Simulation summary

intermetallic La2Ir5PtCd (Cm) by DFT (r2SCAN) -> minimum distance from La to its nearest neighbors 3.002 Å, maximum distance from La to its first-shell neighbors 3.936 Å